ordered CuZn<sub>0.5</sub>Cd<sub>0.5</sub>VO<sub>4</sub> (C2/m, No. 12) by r2SCAN+D3(BJ) (remark: doubtful) -> static dielectric constant κ 15.2